Computed values

When the ligand dissociation step RuO(Me-amd)(ad) → RuO(ad) + Me-amd(ad) on ruthenium (10-15) (Me-amd: N,N'-dimethylacetamidinate) is calculated with rev-vdW-DF2 (remark: this method missed its lab check; the barrier may be too low, as DFT didn't follow the whole path), the barrier height from the adsorbed reactant to the transition state is 0.77 eV.
We ran r2SCAN on a Ga atom (bonded to 4 O; 2.32 Å from the defect) at an O vacancy holding two H (charge +2; as one H on metal and a hydroxyl; the missing O was bonded to 3 In and 1 Ga; nearest metals In at 2.1 Å, In at 2.2 Å, Ga at 2.3 Å, In at 2.4 Å and Ga at 3.4 Å) in non-crystalline InGaZnO<sub>4</sub> (remark: not checked against measurements; a learned potential made the glass; without the cell's charged background, about 0.2 eV higher per unit of positive charge; with the core hole its sign may differ) and found that its initial-state Ga 1s core-level binding energy shift relative to the Ga average in the defect-free film is 0.44 eV and its ΔE<sub>B</sub>(Ga 1s, initial state) with respect to the same site in the defect-free cell is 0.12 eV.
When an O atom (bonded to 3 In; 2.94 Å from the defect) at an O vacancy (charge +2; the missing O was bonded to 3 In; nearest metals In at 2.2 Å, In at 2.2 Å, In at 2.7 Å, In at 3.4 Å and In at 3.6 Å) in amorphous multicomponent oxide with In, Ga and Zn cations in a mole ratio of 3:1:1 is calculated with r2SCAN (remark: such values missed their lab check; a learned potential made the glass; includes a lasting rearrangement of the glass), the C_Q(¹⁷O) is 3.60 MHz and the asymmetry parameter of the nuclear quadrupole interaction is 0.47.
We ran RPBE ΔSCF on r2SCAN+rVV10 geometries on a C atom (bonded to 3 H and C; one of 2 alike) of gaseous isopropanol (iPrOH) (isolated molecule) and found that its C 1s BE (vs. E<sub>vac</sub>, one-point calibration to experiment) is 290.53 eV and its C 1s chemical shift referenced to the carbon atom bonded to 4 H in the free CH<sub>4</sub> molecule is -0.31 eV.
When the gas-phase dissociative electron attachment e⁻ + iBu → CH3CH(CH)CH3 + H⁻ (parent molecule: isobutyl radical) is calculated with ωB97M-V//ωB97X-D3(BJ) (remark: not checked against measurements), the 0 K thermochemical threshold energy is 3.84 eV.
When a N<sub>i</sub>-N<sub>i</sub> pair in GaN (charge 0, atom: N with 4 Ga at 1.86 to 2.03 Å, 2.5 Å from the defect) is calculated with r2SCAN, the ground-state partial charge on nitrogen from Bader analysis is -1.59 e and the Δq<sub>Bader</sub>(N) relative to the pristine bulk is 0.02 e.
When an undercoordinated Si atom with three O neighbours near the interface in model 3 of SiO<sub>2</sub> on Si(001) (3.6 Å into the amorphous SiO2 from interface 2, total charge 0, reaction: Si-H + HF → Si-F + H2) is calculated with RPBE (remark: one path at one site in one model; more than one step, with one saddle converged; not checked against measurements), the saddle-point energy measured from the neutral passivated site and a gas-phase HF molecule at infinite separation is 1.52 eV.
We ran r2SCAN on a free-standing (110) slab, 4 nm thick, of cubic RhAl in Pm-3m (19 monolayers, 300 K, transport along [001], projected onto atomic spheres) and found that its relative contribution of atomic layer 7 from the top (aluminum and rhodium) to the ballistic conductance is 4.8 %, its relative contribution of atomic layer 8 from the top (aluminum and rhodium) to the ballistic conductance is 4.9 %, its relative contribution of atomic layer 9 from the top (aluminum and rhodium) to the ballistic conductance is 4.8 % and its relative contribution of atomic layer 10 from the top (aluminum and rhodium) to the ballistic conductance is 4.8 %.
When the S + Re system (two neutral atoms in free space) (most stable electronic state found, E = 0 for the dissociated atoms) is calculated with scalar-relativistic PBE0 (remark: not checked against measurements), the pair potential V(r) at r = 0.6 Å is 908.6 eV, the pair potential V(r) at r = 0.7 Å is 536.5 eV, the pair potential V(r) at r = 0.8 Å is 327.7 eV and the pair potential V(r) at r = 0.9 Å is 201.5 eV.
We ran HSE06 + Boltzmann transport with a constant mean free path on Lu2Ni3Si5 in Ibam (r2SCAN structure, axes c < a < b) (remark: the same calculation in r2SCAN missed its lab check) and found that its low-field Hall coefficient R<sub>0</sub> for H ∥ a at T = 295 K is 5.12 ×10⁻¹⁰ m³/C, its ordinary R<sub>H</sub> at 295 K (H ∥ b, low-field limit, negative if electron-like) is 8.92 ×10⁻¹⁰ m³/C, its normal Hall coefficient at 295 K in a weak magnetic field parallel to c (negative for n-type conduction) is 11.9 ×10⁻¹⁰ m³/C and its ordinary Hall effect (OHE) coefficient averaged over orientations at 295 K (weak field, negative for electrons) is 8.65 ×10⁻¹⁰ m³/C.
We ran LDA on wurtzite AlN with Ca on 8.33% of the cation sites and Zr on 8.33% of the cation sites ((0001) film at +1% biaxial strain, one quasi-random Al40Ca4Zr4N48 cell, single domain) (remark: not checked against measurements) and found that its C<sub>11</sub> is 310 GPa, its C<sub>12</sub> is 134 GPa, its C<sub>13</sub> is 121 GPa, its C<sub>33</sub> is 249 GPa and its C<sub>44</sub> is 100 GPa.
When XeF<sub>2</sub> on unpassivated NiSi(010) in Pnma notation (short axis = b) (coverage 0.89 per nm², reacted: split into Xe (on Ni) and 2 × F (on Si), 2 Xe-F bonds opened) is calculated with vdW-DF2 (remark: not checked against measurements; the thin slab distorts; the surface is metastable, as it has a lower form), the reactive adsorption energy E<sub>ads</sub> vs. gas-phase adsorbate (more negative = stronger binding) is -7.27 eV.
When SiBr adsorbed on Si-terminated C54-TiSi2(111) is calculated with RPBE//rev-vdW-DF2 (remark: the same calculation in rev-vdW-DF2 missed its lab check), the ΔE<sub>f</sub> (vs. SiH<sub>4</sub>(g), HBr(g), H<sub>2</sub>(g)) is -0.51 eV.
When the reaction [C4H9S]* + HfCl4 → Cl* + [C4H9S]HfCl3 at a full inhibitor layer of butanethiol (bound by BuSH → C4H9S* + ½ H2; 6.1 per nm²) on clean Co(0001) surface (surface cell area 1.47 nm²) is calculated with r2SCAN+rVV10 (remark: not checked against measurements; a higher saddle may lie on the way; an inhibitor lifts off the surface, over an unknown barrier; an unconfirmed saddle), the transition-state energy referenced to the reactants at infinite separation is 1.45 eV and the energy barrier with respect to the adsorbed state is 1.75 eV.
We ran PBEsol on cubic Si in Fd-3m (isotropic in-plane tensile strain, (110) orientation, out-of-plane lattice spacing optimized) and found that its average biaxial true stress at 0.8% equibiaxial strain is 1.62 GPa, its average biaxial true stress at 2% equibiaxial strain is 3.95 GPa, its average biaxial true stress at 4% equibiaxial strain is 7.49 GPa, its average biaxial true stress at 6% equibiaxial strain is 10.5 GPa, its average biaxial true stress at 8% equibiaxial strain is 13.0 GPa and its average biaxial true stress at 10% equibiaxial strain is 15.0 GPa.
We ran LAK on r2SCAN geometries on GaAs (F-43m) with C on 6.25% of the As sites (1.4×10²¹ cm⁻³) (periodic array of neutral dopants, at the undoped r2SCAN lattice, no spin-orbit coupling) (remark: not checked against measurements) and found that its carrier group velocity at the Fermi surface divided by that of the pristine host band, corrected for the array's zone folding is 0.96, its spectral weight of the unfolded band at the Fermi surface is 93 %, its C-projected weight of the band at E<sub>F</sub> is 2.4 % and its wavefunction weight of the undoped band on the replaced atom at k<sub>F</sub> is 4.4 %.
When interstitial H at the interfaces of Si<sub>3</sub>N<sub>4</sub> on both polar surfaces of GaN (5.4 Å into the GaN from interface 2, the N face, (000-1), of GaN against Si3N4, bonded to 1 Ga + 1 N at charge +1, bonded to 3 Ga at charge -1) is calculated with HSE06 (remark: one site in one model; the H stays a proton, with its electrons on the stack's own atoms), the net spin moment, q = 0 is 1 μB, the closest-neighbor bond length of the H atom, to N, charge state 0 is 1.042 Å, the IAO atomic charge of H for the defect in charge state 0 is 0.20 e and the maximum Hirshfeld spin moment on a single atom (Ga), charge state 0 is 0.29 μB.
When a shorted capacitor of wurtzite Al0.67Sc0.33N (0001) between Al(001) electrodes (8 cation planes thick, ordered alloy with zigzag chains of the rarer cation, fcc Al strained to fit the film, abrupt single-domain model) is calculated with RPBE on r2SCAN+rVV10 geometries (remark: the same calculation in r2SCAN+rVV10 missed its lab check; an electrode reconstructed; includes any change in the interface's bonding), the electron barrier change ΔΦ<sub>n</sub> upon polarization switching (away from the electrode minus toward it) is -0.58 eV.
We ran PBEsol on HSE06 geometries on a Cr<sub>Si</sub> center in alpha-quartz SiO<sub>2</sub> (Q = -2, S = 2, ~C2) and found that its summed spin population Σρ(Cr) is 3.57 electrons, its summed spin population Σρ(O) is 0.39 electrons and its summed spin population Σρ(Si) is 0.04 electrons.
We ran r2SCAN on an O atom (bonded to 2 In and 1 Ga at 1.86 to 2.20 Å) in non-crystalline In-Ga oxide of metal composition In:Ga = 3:1 (quenched, defect-free, sample ID 1) (remark: such values missed their lab check; a learned potential made the glass) and found that its C_Q(¹⁷O) is 5.21 MHz and its asymmetry parameter of the nuclear quadrupole interaction is 0.38.
We ran LDA on the tetragonal polymorph of HfO<sub>2</sub> (P42/nmc) (coherent with the (001) plane of the polar phase at -1% biaxial strain, in its own most stable orientation) (remark: not checked against measurements) and found that its shortest edge length of the pseudo-cubic unit cell is 4.928 Å, its intermediate pseudocubic lattice constant is 5.021 Å and its largest pseudocubic lattice parameter is 5.131 Å.
When gaseous PEt3 (name: triethylphosphine) is calculated with ωB97M-V//ωB97X-D3(BJ), the cation relaxation energy (E<sub>relaxed</sub> − E<sub>neutral</sub> geometry) is -0.74 eV.
We ran ωB97X-D3(BJ) on the transition state of the gas-phase silylation Co(tmeda)Cl2 + Si2H6 → Co(tmeda)(SiH3)Cl + SiH3Cl (quartet path; tmeda: tetramethylethylenediamine) and found that its net unpaired spin population on the atoms from the first reactant is 2.80.
When the cleavage of the Zn–O bond of the Zn(OH)(H<sub>2</sub>O)<sub>2</sub>–OSn(OH)<sub>3</sub> cluster by H<sub>3</sub>PO<sub>4</sub> in aqueous solution (model of In, Ga, Zn or Sn oxide, e.g. IGZO or ITO) (3 extra explicit H2O, [etchant] = 1 M, incoming ligand coordinates to the metal first) is calculated with ωB97M-V/SMD//B3LYP-D4 (remark: this method missed its lab check; the metal has fewer neighbors than in many solids, so may react far more easily than its film; the metal may hold too few waters; ωB97M-V's barriers on metals are below measured ones; forms with a further bridge, which can be much lower, were left out), the Gibbs energy of activation at 25 °C taken as the largest increase from the reactants or any preceding minimum is 14.1 kJ/mol and the decadic logarithm of the Eyring–Polanyi rate per bond in s⁻¹ at 25 °C with etchant at 1 mol dm⁻³ is 10.3.